RuWO$_{5}$ (Amm2), (100) plane strained biaxially by +1.5%, remaining dimensions unchanged | PBEsol (remark: doubtful) | energy difference ΔE with respect to the unstrained lattice 9.154 meV atom⁻¹
In$_{4}$GaAlN$_{6}$ (Cm), uniaxial [100] strain of -3.6% | GFN1-xTB (tight binding) | energy difference ΔE with respect to the unstrained lattice 6.226 meV atom⁻¹ | σ (uniaxial, tension positive) -3.509 GPa
ReO3-type aluminum trifluoride, +1% (001) biaxial strain | PET-MAD-S 1.6 (machine-learned potential) | energy difference ΔE with respect to the unstrained lattice 2.381 meV atom⁻¹ | direction-averaged in-plane stress σ$_{ip}$ (positive for tension) 3.214 GPa
Sn2GeSi (Pmm2), -1.5% biaxial strain in the (001) plane | PET-OMat-S (machine-learned potential) | energy difference ΔE with respect to the unstrained lattice 3.379 meV atom⁻¹ | direction-averaged in-plane stress σ$_{ip}$ (positive for tension) -1.190 GPa
antimony selenide iodide (SbSeI) (Pnma), (100) plane strained biaxially by +2.4%, remaining dimensions unchanged | PET-OMAD-S+D3(BJ) (machine-learned potential) | energy difference ΔE with respect to the unstrained lattice 6.494 meV atom⁻¹ | direction-averaged in-plane stress σ$_{ip}$ (positive for tension) 1.399 GPa
In$_{6}$PAs$_{4}$Sb (Pm), -2% (001) biaxial strain | r2SCAN | energy difference ΔE with respect to the unstrained lattice 8.974 meV atom⁻¹ | direction-averaged in-plane stress σ$_{ip}$ (positive for tension) -2.517 GPa
Ga$_{2}$AsSb (P3m1), +2% (0001) biaxial strain | rSCAN (remark: doubtful: it includes the strain energy of another functional's geometry) | energy difference ΔE with respect to the unstrained lattice 20.76 meV atom⁻¹
BaPbSn$_{2}$O$_{6}$ (P4/mmm), +3.6% [110]/[001] shear strain | PBEsol | energy difference ΔE with respect to the unstrained lattice 4.684 meV atom⁻¹ | σ$_{shear}$ 3.109 GPa